Task: estimate the r2SCAN+rVV10 result for Se4 Sn1 Te8 Zn11 (P1, #1).
Answer: ΔH_f -0.6 eV per atom

Q: What does r2SCAN give for Ga2 Ge1 Zr1 (Cmcm, #63)?
A: The ΔH_f is -0.5 eV per atom.

Task: estimate the r2SCAN result for B2 Cd1 O5 Sr1 (C2/c, #15).
Answer: ΔH_f -2.6 eV per atom

Task: estimate the r2SCAN+rVV10 result for Be2InAsTe2 (Cc).
Answer: ΔH_f -0.4 eV per atom

Task: estimate the r2SCAN result for B2 O4 Pb1 (P2_1/c, #14).
Answer: ΔH_f -2.2 eV per atom
As measured, B2 O4 Pb1 (phase not stated) has a formation enthalpy of -372 kcal/mol (polycrystal, 298 K, solution calorimetry).

Task: estimate the HSE06 result for Ge1 O2 (I-43m, #217).
Answer: ΔH_f -1.7 eV per atom
Experiment gives Ge1 O2 (phase not stated) a formation enthalpy of -538 kJ/mol (298 K).

Task: estimate the r2SCAN result for Al1 In1 O2 (R-3m, #166).
Answer: ΔH_f -2.4 eV per atom

Q: What does r2SCAN give for Ba2 O6 Ta1 Zr1 (Fm-3m, #225)?
A: The ΔH_f is -3.4 eV per atom.

Task: estimate the r2SCAN+rVV10 result for As2 Cs6 Te1 Zn1 (R-3m, #166).
Answer: ΔH_f -0.8 eV per atom

Task: estimate the r2SCAN result for gurimite (Ba3V2O8).
Answer: ΔH_f -3.2 eV per atom

Q: What does r2SCAN give for Ba1 Hg1 Pd2 Pt6 Si8 (P1, #1)?
A: The ΔH_f is -0.7 eV per atom.

Task: estimate the r2SCAN result for C4 Hf2 K1 O2 Ti3 (P-3m1, #164).
Answer: ΔH_f -1.6 eV per atom